Computed values

Formula  Symmetry  System  Theory  Density of states within about 0.4 eV of the Fermi energy [states/eV per atom]
MnP-type palladium monosilicide  Pnma, no. 62  Ge substitutional on Si, 1 in 16  DFT-HSE06  0.223